Calculated properties

| Crystal | Case | Method | Remark | Result |
|---|---|---|---|---|
| hydroxylated monoclinic ZrO2(-111), with 4.5 bridging OH per nm² | reaction C3H9OSi* + H2O → C3H10OSi + OH* at a full inhibitor layer of (dimethylamino)trimethylsilane (bound by SiMe3(NMe2) + H* → SiC3H9* + C2H7N; 3.0 per nm²), 1.33 nm² cell, gas at 10 Pa | transition-state theory on r2SCAN+rVV10 | this method missed its lab check on layers' densities and losses; a higher saddle may lie on the way | k_B T² d ln k/dT for the reaction from the adsorbed state at 250 °C 0.81 eV; log10 A (s⁻¹), reaction from the adsorbed state, 250 °C 12.2; log10[k(250 °C)/s⁻¹] for the adsorbed precursor state reacting 4.4; log10 of the backward rate constant (s⁻¹) at 250 °C 12.0; log10 of the reaction probability per impingement at T = 250 °C -4.8 |
| amorphous InGaZnO4 with a low mass density of 4.75 g cm⁻³ | Zn atom (neighbours O at 1.90, 1.91, 1.92 and 2.21 Å; nearest metal Zn at 2.91 Å), melt-quench model no. 2, without defects | r2SCAN ΔSCF | not checked against measurements; a learned potential made the glass | Zn 2p core-level binding energy shift relative to the Zn average in the defect-free film -0.21 eV |
| H loss from C2H5* to give C2H4* and H* on the Si-terminated (210) facet of TiSi (axis convention b < c < a) | - | harmonic transition-state theory on RPBE//rev-vdW-DF2 | - | log10 of the forward rate coefficient in s⁻¹ at 200 °C 6.4; log10 of the forward rate coefficient in s⁻¹ at 300 °C 7.6; log10 of the forward rate coefficient in s⁻¹ at 400 °C 8.4; log₁₀(k_−1/s⁻¹), reverse step, per site with θ = 1 for each reacting adsorbate, T = 300 °C 12.0 |
| gaseous RhH(CO) | name: carbonylhydridorhodium | CCSD(T)//ωB97X-D3(BJ) | not checked against measurements | vertical ionization energy 8.31 eV; adiabatic ionization potential 8.24 eV; vertical EA 0.60 eV; adiabatic electron affinity 1.29 eV; vertical electron detachment energy of the anion 2.36 eV |
| antipolar Pbca phase of ZrO2 with uncompensated oxygen vacancies at 1.56% of the oxygen sites | unstrained Zr32O63 supercell | DFT-r2SCAN | not checked against measurements | shortest pseudocubic lattice parameter 5.046 angstrom; middle pseudocubic lattice parameter 5.090 angstrom; longest pseudocubic axis 5.270 angstrom |
| step in which adsorbed CH2C(C)CH and adsorbed O react to give adsorbed CH2C(C)C and adsorbed OH on Ru(0001) | - | r2SCAN+rVV10//rev-vdW-DF2 | not checked against measurements | surface reaction energy ΔE, each adsorbate in its own cell 0.94 eV |
| a-SiO2 surface at a coverage of 4.1 OH/nm² | band of the antisymmetric Si-O stretch of O bonded to two Si (mixed with the bend of OH bonded to Si; one mode per cell) at the reacting site before the step O-H* + O-SiMe2(NMe2)* → (O)2SiMe2* + HNMe2 (earlier: SiMe2(NMe2)2 binds at O-H and loses NMe2 as HNMe2), 1.5 nm² supercell | rev-vdW-DF2 | such values missed their lab check in r2SCAN+rVV10; one small patch, and a learned potential made the glass | harmonic vibrational wavenumber ν̃ 1016 cm^-1 |
| amorphous-state HfOF2 | reaction HfBr2* + F* + HBr(g) → HfBr3* + HF(g) at a top Hf atom (originally bonded to 6 F), surface unit cell of 1.39 nm² | rev-vdW-DF2//r2SCAN+rVV10 | not checked against measurements; a state may be metastable; one site of one small amorphous model | reaction energy for uptake of the ligand 0.44 eV |